{"compound": "MgHfGa2", "space_group": "P4/mmm", "system": "(311) surface", "method": "DFT-PBEsol", "vacuum work function [eV]": 3.75}
{"compound": "ordered Mg₀.₂₅Cd₀.₇₅Se", "space_group": "No. 215", "method": "r2SCAN+rVV10", "atomic volume [Å^3/atom]": 27.8}